Calculations on a Cl atom (in Cl3Ge; bonded to Ge, and to Hf of the surface; one of 2 alike) of reacted GeCl4 (split into Cl3Ge (on Hf and O) and Cl (on Hf)) on surface-hydroxylated m-HfO2(-111) (2.3 OH_t and 2.3 OH_br per nm²) (coverage 0.76 per nm²) with HSE06 ΔSCF on r2SCAN+rVV10 geometries (remark: its lab check passed, but had no case like this; other products may be lower) yield a core-level Cl 2p3/2 binding energy (from the vacuum level of the adsorbate-free surface, calibrated to one measured line) of 203.76 eV.
With HSE06 ΔSCF on r2SCAN+rVV10 geometries, we obtain for a Cl atom (bonded to Zr of the surface) of reacted MoO2Cl2 (split into ClMoO2 (on O and Zr) and Cl (on Zr)) on pristine monoclinic ZrO2(001) (coverage 0.93 per nm²) (remark: its lab check passed, but had no case like this; the surface is metastable, as it has a lower form; other products may be lower) a core-level Cl 2p3/2 binding energy (from the vacuum level of the adsorbate-free surface, calibrated to one measured line) of 203.24 eV.
With RPBE ΔSCF on r2SCAN+rVV10 geometries, we obtain for a Cl atom (in Cl5Si2; bonded to Si; Cl-Si 2.09 Å; one of 2 alike) of reacted Si2Cl6 (split into Cl5Si2 (on Cu) and Cl (on Cu)) on uncovered (100) face of copper (coverage 0.99 per nm²) (remark: its lab check passed, but had no case like this; other products may be lower) a core-level Cl 2p3/2 binding energy (from the Fermi level, calibrated to one measured line) of 199.03 eV.